At the PET-OMAD-S (machine-learned potential) level, HfZrSi2O8 (C222) (-0.5% uniaxial strain along [100]) shows a volume per atom of 11.3 Å3/atom.